parkerite-type Ni3Bi2S2(0 0 1) slab, NiS2 termination above Bi; DFT (r2SCAN); average surface stress (fxx + fyy)/2 (positive in tension) 0.9 N/m